Computed values

compound; symmetry; system; theory; remark; result
Sn(NMe2)4 adsorbed on a free monolayer of WSe2; -; non-dissociative adsorption, θ = 0.66 nm⁻²; r²SCAN+rVV10; not checked against measurements; adsorption energy (negative if bound) -0.72 eV
clean monoclinic ZrO2(001) surface; -; "etch step *ZrF + HF(g) → *ZrF-F + H (on 1 O), where F is shared with Zr (HF splitting its H-F bond; once the site has reacted with 1 HF), supercell cross-section 1.07 nm²"; HSE06-D3(BJ)//r²SCAN+rVV10; the surface is metastable, as it has a lower form; "theoretical band gap of the thin slab before the reaction step, including surface states 5.02 eV; slab valence band maximum (VBM) including surface states, relative to vacuum, before reaction -8.31 eV; E_LUMO − E_vac of the slab before reaction -3.29 eV; theoretical energy gap Eg of the thin slab with its surface states after reaction, before product desorption 5.07 eV"
non-crystalline In-Ga oxide of metal composition In:Ga = 2:1; -; "O atom (bonded to 3 In and 1 Ga; 2.56 Å from the defect) at an O vacancy (charge 0; the missing O was bonded to 4 In; nearest metals In at 1.8 Å, In at 1.9 Å, In at 2.4 Å, In at 2.5 Å and Ga at 3.5 Å)"; LAK on r²SCAN geometries; "such values missed their lab check; a learned potential made the glass"; nuclear quadrupole coupling constant C_Q of ¹⁷O 2.37 MHz
6-cation-layer free-standing (100) slab of C2/m θ-Al2O3; -; N-substituted ending, 1 replacements of 3 O by 2 N per face per 33 Å² cell, 2×1, hkl relative to a 11.8 Å × 2.9 Å × 5.6 Å cell; one-shot HSE06 on r²SCAN+rVV10 orbitals and geometries; not checked against measurements; "surface energy (mean of both faces, relative to the crystal and free NH3 and H2O at 0 K) 4.1 J m⁻²; relative energy with respect to bulk α (corundum-type, R-3c) and isolated NH3 and H2O molecules at 0 K 741.8 meV per cation; parent-phase energy relative to α-corundum (R-3c) 45.1 meV per cation; total energy change from the clean film per replacement of 3 O by 2 N, with NH3 uptake and H2O release (exothermic if negative) 6.986 eV; ionisation potential shift relative to the clean slab (measured from the bulk valence band maximum, averaged over the two faces) 1.71 eV"
ZrHfO4; Pc, No. 7; Ta_Hf-H_i associate, N↑ − N↓ equivalent to 1 μB at q = +1 and 0 μB at q = 0, higher-lying local minimum at q = +1; DD-r²SCAN; "one charge is never the lowest (negative U); a lower electronic state was found; such values missed their lab check"; "E_rel (q = +1, from the q = 0 geometry) 2.50 eV; E_rel (q = 0, from the q = +1 geometry) 3.17 eV"
pristine (0001) facet of Ru; -; ordered monolayer of the phosphonic acid C12H27O3P (R-PO(OH)2 → RPO3H* + ½ H2, R = dodecyl), 4.54 molecules per square nanometre, with 2 in the computational cell; optB88-vdW on rev-vdW-DF2 geometries; not checked against measurements; per-molecule reaction energy ΔEr (from the uncoated surface and gaseous reactant, ΔEr < 0 favorable) -3.50 eV
β-Ga2O3; -; Be_Ga-S_O associate, charge 0, spin 1/2, on the Ga site with 4 O at a mean 1.84 Å and the O site with 3 Ga at a mean 1.91 Å, about Cs symmetry, nucleus: Ga with 4 O at 1.83 to 1.87 Å, 3.25 Å from the atom with the most spin, mean of 2 alike; DD-PBE0 on HSE06 geometries; "this charge is never the stable one; the isotropic part lacks core polarization"; "⁶⁹Ga isotropic hyperfine coupling -12.3 MHz; anisotropic part (A∥ − a_iso)/2 of the ⁶⁹Ga hyperfine interaction 0.31 MHz"
wurtzite AlN; P63mc, No. 186; Hf_Al-Zn_Al associate, charge +1, spin 1/2, about Cs symmetry, nucleus: Zn with 4 N at 1.96 to 2.19 Å, part of the defect, 2.19 Å from the atom with the most spin; PBEsol on HSE06 geometries; the isotropic part lacks core polarization; "⁶⁷Zn Fermi contact parameter a -20.0 MHz; ⁶⁷Zn anisotropic hyperfine constant b (A∥ = a + 2b) 8.26 MHz"
hydroxylated monoclinic HfO2(-111), with 2.3 terminal OH and 2.3 bridging OH per nm²; -; "reaction O-H* + O-SiH3* → (O)2SiH2* + H2 (later ligand exchange; following O-H* + SiH3(NiPr2) → O-SiH3* + HNiPr2; the grafted Si is bonded to two O of the surface), 1.31 nm² cell"; HSE06-D3(BJ)//r²SCAN+rVV10; not checked against measurements; "reaction energy ΔE with the products at infinite separation 0.12 eV; best-site reaction energy to the separated products -0.21 eV; reaction energy to the adsorbed products, before desorption 0.23 eV"
Si(100)-(2×1):Cl with one Cl on each dimer atom; -; "etch step (*Ge)2(*GeCl)SiCl + Cl(g) → (*Ge)(*GeCl)SiCl2 + *Ge• (Cl• breaking the Si-Ge back bond, from the Si side; Ge in place of three of the site's Si neighbours), 1.18 nm^2 surface supercell"; HSE06-D3(BJ)//r²SCAN+rVV10; "not checked against measurements; its electronic state is in doubt; without the halogen atom's spin-orbit coupling"; reaction energy from the separated reactants to the product -1.50 eV
bare Co(0001); -; C atom (bonded to 3 H, and to 2 Co of the surface) of intact adsorbed AlMe2Cl, coverage 1.19 per nm²; r²SCAN on r²SCAN+rVV10 geometries; "partly dissociated, with a bond stretched by over 18%; at best metastable, as a reacted form is lower"; "Bader charge on C in the ground state -0.47 e; net Bader charge of the core-ionized carbon atom, core-hole charge included -1.24 e; increase in the adsorbate's Bader electron population with the core hole (an overestimate of the charge transfer) 0.70"
zincblende GaAs; F-43m, No. 216; Pd_Ga, total spin moment of 2 μB in the +1 charge state and 3 μB in the 0 charge state; DD-r²SCAN + one-dimensional multiphonon theory with HSE06 coupling; "the spin is unsure; from an extrapolated curve; such values missed their lab check badly, and real capture can be far faster"; hole capture cross-section σp at 300 K via direct multiphonon emission, defect charge q = 0 before capture 2.3e-14 cm²
Rh_5/α-cristobalite SiO2(101) with 4.9 single Si–OH groups per nm²; -; lowest total energy among the structures sampled, no cluster-surface reaction; GGA-PBEsol; "the same calculation in r2SCAN+rVV10 missed its lab check; may include a change of the surface itself; the intact adatom is only metastable; rests on an intact structure that is metastable against reacting with the surface; a cluster changed between flat and heaped in this method"; "energy gain per atom on clustering of isolated adatoms (positive if clustering is favourable) 1.91 eV; energy required to detach a single atom from the cluster onto the bare surface as an isolated adatom 2.71 eV"
4H-SiC; P63mc; S on C's site next to interstitial C, 4H polytype, charge +1, spin 1/2, on the hexagonal site of C, about C1 symmetry, nucleus: C with 4 Si at 1.86 to 1.89 Å, 2.69 Å from the atom with the most spin; HSE06 hybrid DFT; -; "¹³C Fermi contact term a 25.7 MHz; b(¹³C) (where A∥ = a + 2b) 2.95 MHz; Voronoi atomic spin population ρ 0.028 electrons; s-orbital spin population in the atom's PAW sphere 0.004 electrons; Np↑ − Np↓ in the atom's PAW sphere 0.014 electrons"
TS2 (Ti(OH)3-OTi(OH)3 + HF, Ti–O cleavage, TiO2 cluster model, aq.); -; "no further explicit waters, etchant at 1 mol/L, a path on which the metal first binds the new group; at this point: 2 H transfers"; ωB97M-V/SMD//B3LYP-D4; -; "WBI(Ti–O_leaving) 0.62; intrinsic atomic orbital partial charge on the central titanium atom 1.48 e; IAO charge q(O) of the leaving atom -0.81 e"
rutile (TiO2); -; Tc_Ti, charge +2, spin 1/2, about C2 symmetry, nucleus: O with 3 Ti at 1.93 to 1.97 Å, 5.45 Å from the atom with the most spin, mean of 4 alike; PBEsol on HSE06 geometries; -; "isotropic hyperfine parameter a for ¹⁷O -2.53 MHz; axial component of the ¹⁷O hyperfine tensor, (A∥ − A_iso)/2 -0.08 MHz; ¹⁷O NQCC 1.03 MHz; Voronoi atomic spin population ρ 0.001 electrons"
BCl3 adsorbed on GaN(0001), Cl-terminated at θ = 3/4 with respect to top Ga; -; non-dissociative adsorption, θ = 0.95 nm⁻²; r²SCAN+rVV10; "distant slab atoms move, so it may depend on the cell's size; the slab has an unscreened polarization field"; "E_def,surf 0.00 eV; distortion energy of the adsorbate, E_dist,ads 0.00 eV; interaction energy (E_int) of the distorted fragments, adsorbate and surface -0.31 eV; E_ads,nl (nonlocal dispersion part of the adsorption energy) -0.23 eV; change in zero-point energy upon adsorption 0.01 eV; highest harmonic wavenumber of the adsorbate 945 cm-1"
gas-phase ligand exchange Co(tmeda)Cl2 + SiH2I2 → Co(tmeda)ClI + SiH2ClI; -; tmeda: tetramethylethylenediamine; ωB97X-D3(BJ); -; "molar reaction entropy ΔrS at T = 298 K and p = 1 bar 6.8 J/(mol K); zero-point vibrational energy contribution to the heat of reaction 1.3 kJ/mol"
freestanding (001)-oriented monoclinic Hf0.5Zr0.5O2 (P21/c) thin film with a thickness of 6 cation layers; -; Hf and Zr in alternate planes, 2×1 cell, bare, doped with 1 La for Hf and 1 F for O per 53 Å² cell, dopants in the middle layers; LDA on r²SCAN+rVV10 geometries; "not checked against measurements; its sign can depend on which middle layer the dopants took"; vacuum-level step of the doped film minus that of the undoped film (each as the originally higher-level face minus the other) -0.05 eV
the gas-phase protolysis SiH2I2 + HBr → SiHBrI2 + H2; -; -; CCSD(T)//ωB97X-D3(BJ); "the same calculation in ωB97M-V missed its lab check on activation energies; its basis overbinds saddles with such heavy atoms, so the barrier is probably too low"; enthalpic barrier at 298 K from infinitely separated reactants along the singlet reaction path 158.6 kJ/mol
H transfer from adsorbed SiHBr2 to the Mo/Si-terminated tetragonal MoSi2(110) surface to give SiBr2* and H*; -; -; r²SCAN+rVV10//rev-vdW-DF2; the same calculation in rev-vdW-DF2 missed its lab check; activation energy (Ea) relative to the adsorbed reactant state 0.76 eV
an O vacancy with added N near the interface of amorphous Al2O3 on amorphous InGaZnO4; -; 6.6 Å into the amorphous InGaZnO4 from interface 2; HISS; "one site in one model; shallow levels aren't counted; the defect moves or rebonds away from this site; includes a wider rearrangement of the stack; a more oxidized form may be more stable"; "stable charge state at the VBM of amorphous InGaZnO4 5 e; stable defect charge for the Fermi level at the bottom of the conduction band of amorphous InGaZnO4 -1 e"
α-Ge; -; diffusion of interstitial O, path: the lowest for long-range travel, charge 0; r2SCAN meta-GGA; this method missed its lab check; "activation volume for migration (positive when the barrier increases with pressure) -1.7 Å3; lowest slope of migration energy vs. tensile biaxial strain in the (001) plane among hop orientations -32 meV/%; strain derivative of the migration barrier for biaxial strain in the (001) plane (tensile positive), maximum over orientations 95 meV/%; minimum strain derivative of the migration barrier over orientations, uniaxial stress along [110] (tensile strain positive) -48 meV/%; maximum strain derivative of the migration barrier over orientations, uniaxial stress along [110] (tensile strain positive) 87 meV/%"
rock-salt PbSe; Fm-3m; S on Se's site, in the growth that favours it most, with chemical potentials relative to the elements of 0 eV for S and 0 eV for Se; r²SCAN+rVV10 with HSE06 band edges; not checked against measurements; "formation energy at the VBM for charge state 0 0.03 eV; E_form (EF at midgap) 0.03 eV"